Calculated properties

Compound, Space group, Method, Result
Fe5Co2, "P-1, #2", r²SCAN, logarithmic volume derivative of the magnetic moment 0.45; bulk modulus (K) 195 GPa
Pd6SnTe2, "I4mm, #107", r²SCAN, imaginary part of the interband dielectric function at 0.5 eV 66; imaginary part of the interband dielectric function at 0.75 eV 51; imaginary part of the interband dielectric function at 1 eV 49; imaginary part of the interband dielectric function at 1.25 eV 37; imaginary part of the interband dielectric function at 1.5 eV 30; imaginary part of the interband dielectric function at 2 eV 18
BiSb3Te6, "Cm, #8", r2SCAN+rVV10, hole eff. mass (c direction) 0.11 m_e; mh* (∥ b) 0.12 m_e; hole effective mass perpendicular to the bc plane 0.30 m_e
K4TlPu3O12, I4/m, r2SCAN+U, onset of opposite-spin states below the top of the valence band 0.11 eV; energy of the other spin channel's band edge above the conduction band minimum 0.33 eV
ZrRh4Al5, P4/mmm, r²SCAN, bulk modulus B0 180 GPa
ordered TaGa0.5Al0.5, "Cmcm, #63", r²SCAN, imaginary part of the interband dielectric function at 0.5 eV 56; imaginary part of the interband dielectric function at 0.75 eV 42; imaginary part of the interband dielectric function at 1 eV 39; imaginary part of the interband dielectric function at 1.25 eV 34; imaginary part of the interband dielectric function at 1.5 eV 28; imaginary part of the interband dielectric function at 2 eV 24
La3Te4O10Cl5, "P-1, #2", r²SCAN, 5p orbital population per Te atom (occupied states) 1.9; Te 5p-band center vs. VBM (occupied states) -4.02 eV; 3p orbital population per Cl atom (occupied states) 5.5; Cl 3p-band center vs. VBM (occupied states) -1.47 eV; 2p orbital population per O atom (occupied states) 4.9; O 2p-band center vs. VBM (occupied states) -2.45 eV
aeschynite-type YCrWO6, -, r2SCAN+U, band gap pressure coefficient -6.6 meV/GPa; theoretical volume deformation potential of the band gap aV 1.20 eV; theoretical hydrostatic deformation potential of the lowest direct gap (dE/d ln V) 1.17 eV; logarithmic volume derivative of the magnetic moment 0.18; bulk modulus (K) 181 GPa
Sr2Pd4Ga3, "Cmce, #64", r²SCAN, formation energy per atom -0.72 eV per atom
KBe2H5, "C2, #5", HSE06, theoretical band gap 5.82 eV
NbWTe4, Cm, r2SCAN+rVV10, principal EFG component Vzz at the Nb site -4.08 ×10²¹ V/m²; asymmetry parameter η of the Nb EFG tensor 0.39; modulus of the niobium nuclear quadrupole coupling e²Qq/h 31.5 MHz; frequency of the uppermost Nb NQR line 5.19 MHz; principal EFG component Vzz at the W site -15.6 ×10²¹ V/m²; asymmetry parameter η of the W EFG tensor 0.95
Pd8GaAs2, "Immm, #71", r²SCAN, average Bader charge of Pd -0.13 e; average Bader charge of Ga 0.71 e; average Bader charge of As 0.15 e